First-principles data

Crystal & Symmetry & Functional & Remark & Bulk modulus B0 [GPa] \\
\hline
MgIrRuMnC & Pmmm & MACE-MPA-0 (machine-learned potential) & not the ground state & 189 \\
AuRuSc2 & Fm-3m, cubic & GGA-PBEsol & - & 140 \\
PtZn8 & I4/mmm, tetragonal & r²SCAN & - & 114 \\
Cu4TaV3 & Pmm2, orthorhombic & PET-OMat-S (machine-learned potential) & - & 163 \\